According to RPBE, Cu grain boundary diffusion along the Σ9 (221)[11̄0] symmetric tilt boundary in fcc Ir (remark: the same calculation in r2SCAN missed its lab check) has a segregation energy from the energetically most favorable site in bulk iridium (negative if exothermic) of -0.20 eV.